Computed values

crystal, symmetry, functional, result
trigonal NbW3Fe8, P3m1, r²SCAN, local magnetic moment on Nb -0.08 Bohr magnetons
monoclinic Li4NiRhO6, C2, r2SCAN+U, local magnetic moment on Ni -0.24 Bohr magnetons; local magnetic moment on Rh 0.54 Bohr magnetons
CaNiRhO4, C2/c, r2SCAN+U, local magnetic moment on Ni 1.63 Bohr magnetons; local magnetic moment on Rh -0.47 Bohr magnetons
Sc2MnPt9, P4/mmm, r²SCAN, local magnetic moment on Mn 4.13 Bohr magnetons
orthorhombic BaGdO3, Imma, r²SCAN, local magnetic moment on Gd 6.64 Bohr magnetons
monoclinic Tl2Co3RuF12, C2/m, r2SCAN+U, local magnetic moment on Ru -1.17 Bohr magnetons
BaLa2Ag, P4mm, r²SCAN, local magnetic moment on Ba 0.05 Bohr magnetons
tetragonal FeRh3Ga2, P4/mmm, r²SCAN, local magnetic moment on Fe 3.41 Bohr magnetons
Ti4WAl3, P4/mmm, r²SCAN, local magnetic moment on Ti 0.11 Bohr magnetons
tetragonal TaMnPd14, P4/mmm, r²SCAN, local magnetic moment on Ta -0.07 Bohr magnetons; local magnetic moment on Mn 4.18 Bohr magnetons
triclinic Rb6CrF12, P-1, r²SCAN, local magnetic moment on Cr 1.60 Bohr magnetons
Li3AmTe3, R-3, r2SCAN+rVV10, local magnetic moment on Am 6.24 Bohr magnetons; local magnetic moment on Te -0.10 Bohr magnetons
monoclinic Na2U2PuSe6, C2/m, r2SCAN+rVV10, local magnetic moment on U 2.35 Bohr magnetons; local magnetic moment on Pu 4.83 Bohr magnetons
tetragonal BiNpO4, P4/mmm, r²SCAN, local magnetic moment on Np 1.98 Bohr magnetons; local magnetic moment on O -0.06 Bohr magnetons
inverse Heusler Mn2CoSi, F-43m, r²SCAN, local magnetic moment on Co 1.32 Bohr magnetons; local magnetic moment on Si 0.04 Bohr magnetons
monoclinic Li4Co3V(PO4)4, Pm, r2SCAN+U, local magnetic moment on V -2.27 Bohr magnetons
triclinic Ag2PbNpCl8, P-1, r2SCAN+U, local magnetic moment on Np 2.88 Bohr magnetons
hexagonal TiAgZn4, P6/mmm, r²SCAN, local magnetic moment on Ti 0.30 Bohr magnetons
CsRbEu2Sb2, P4mm, r2SCAN+rVV10, local magnetic moment on Eu 6.92 Bohr magnetons
VWMn2, P4/mmm, r²SCAN, local magnetic moment on V -1.79 Bohr magnetons; local magnetic moment on W -0.61 Bohr magnetons; local magnetic moment on Mn 2.40 Bohr magnetons
LaAgAs, P63/mmc, r²SCAN, local magnetic moment on La 0.12 Bohr magnetons
monoclinic RaCr(PO4)2, C2/m, r2SCAN+U, local magnetic moment on Cr 1.78 Bohr magnetons
cubic TiNi4Ir, F-43m, r²SCAN, local magnetic moment on Ti -0.28 Bohr magnetons; local magnetic moment on Ni 0.46 Bohr magnetons; local magnetic moment on Ir 0.36 Bohr magnetons
cubic Sr2HfNbO6, Fm-3m, r²SCAN, local magnetic moment on Nb 0.11 Bohr magnetons
rhombohedral K4InNp3S8, R-3m, r2SCAN+rVV10, local magnetic moment on In 0.05 Bohr magnetons; local magnetic moment on Np 3.62 Bohr magnetons
rhombohedral BaPuCl6, R-3, r2SCAN+U, local magnetic moment on Pu 3.87 Bohr magnetons
rhombohedral BaLa2Ni9, R-3m, r²SCAN, local magnetic moment on Ba -0.03 Bohr magnetons; local magnetic moment on La -0.06 Bohr magnetons
triclinic K6RhF12, P-1, r²SCAN, local magnetic moment on Rh 0.59 Bohr magnetons
monoclinic NaCe2TaO6, P2_1/c, r2SCAN+U, local magnetic moment on Ce 0.94 Bohr magnetons
monoclinic RbCa2NpBr8, P2/m, r2SCAN+U, local magnetic moment on Np 3.78 Bohr magnetons
tetragonal Pd12PtCu3, P4/mmm, r²SCAN, local magnetic moment on Pt 0.37 Bohr magnetons
rhombohedral Rb4IO6, R-3c, r²SCAN, local magnetic moment on O 0.15 Bohr magnetons